Computed values

With r2SCAN meta-GGA, we obtain for Ni2AuSn4 in R-3m an upper limit of the phonon spectrum of 211 cm⁻¹, a centroid of the phonon DOS of 129 cm⁻¹, a Debye temperature ΘD based on the mean phonon frequency ⟨ω⟩ of 248 K, a width of the widest forbidden frequency range between phonon bands of 17 cm⁻¹, a zero-point vibrational energy (ZPVE) of 24.1 meV per atom and a constant-volume specific heat capacity at 298 K of 0.213 J/g·K.

With r²SCAN + SOC, we obtain for p-type transport in tetragonal In2Se2S in I41md a 600 K Seebeck coefficient when doped to 1e+18 carriers per cubic centimeter of 669 μV/K, a 600 K Seebeck coefficient when doped to 1e+19 carriers per cubic centimeter of 472 μV/K, a 600 K Seebeck coefficient when doped to 1e+20 carriers per cubic centimeter of 284 μV/K and a 600 K Seebeck coefficient when doped to 1e+21 carriers per cubic centimeter of 119 μV/K.

With r²SCAN + SOC, we obtain for tetragonal Ta2CrB2 in P4/mbm (remark: The undoped crystal's own electrons and holes change the coefficient by 10 μV/K or more up to 10²¹ per cm³ at 300 K, up to 10²¹ at 600 K and up to 10²¹ at 900 K, and the second set's often at heavier doping and lower temperature too. Those values hang on the overlap, and on giving electrons and holes the same relaxation time. r2SCAN can close a real gap) a Seebeck coefficient α at room temperature without doping of 5 μV/K, a Seebeck coefficient α at 600 K without doping of 5 μV/K and a Seebeck coefficient α at 900 K without doping of 2 μV/K.

Calculations on Ti3GaC2 in P63/mmc with r²SCAN + SOC (remark: The undoped crystal's own electrons and holes change the coefficient by 10 μV/K or more up to 10²¹ per cm³ at 300 K, up to 10²¹ at 600 K and up to 10²¹ at 900 K, and the second set's often at heavier doping and lower temperature too. Those values hang on the overlap, and on giving electrons and holes the same relaxation time. r2SCAN can close a real gap. HSE06 gives these bands no gap) yield a 300 K intrinsic carrier concentration of 7.8e+21 cm^-3, a 600 K intrinsic carrier concentration of 7.8e+21 cm^-3 and a 900 K intrinsic carrier concentration of 7.8e+21 cm^-3.

With HSE06 + SOC, we obtain for p-type transport in orthorhombic LiAB in Pbca a 900 K Seebeck coefficient when doped to 1e+18 carriers per cubic centimeter of 810 μV/K, a 900 K Seebeck coefficient when doped to 1e+19 carriers per cubic centimeter of 612 μV/K, a 900 K Seebeck coefficient when doped to 1e+20 carriers per cubic centimeter of 414 μV/K and a 900 K Seebeck coefficient when doped to 1e+21 carriers per cubic centimeter of 217 μV/K.

Calculations on CuFeP2O7 in P1 with PBEsol+U (remark: without LO-TO splitting) yield a highest-frequency Γ mode without LO–TO splitting of 1080 cm⁻¹.

Calculations on aragonite-type lead carbonate with r2SCAN meta-GGA yield a maximum polar LO phonon wavenumber of 1508 cm⁻¹.

With r2SCAN meta-GGA, we obtain for rhombohedral Zr2AlC in R-3m a superconducting Tc for a Coulomb pseudopotential of 0.10 of 0.37 K and a superconducting Tc for a Coulomb pseudopotential of 0.16 of 0.00 K.